{"compound": "SnPt₅", "space_group": "#12", "method": "MACE-MPA-0 (machine-learned potential)", "modulus of rigidity (Hill average) [GPa]": 36.25, "polycrystalline Young's modulus (Hill) [GPa]": 102.7, "VRH Poisson's ratio": 0.417, "isotropic aggregate V_P [km s⁻¹]": 3.710, "transverse wave speed c_T in a polycrystalline solid [km s⁻¹]": 1.399, "Debye temperature from elastic wave velocities [K]": 186.2}
{"compound": "Rh₄ZrLa₂Sb₃", "space_group": "#115", "system": "neutral native antimony interstitial (Sbᵢ), relative to the pure elements, supercell of 30 atoms", "method": "DFT-PBEsol", "formation energy [eV]": 2.70}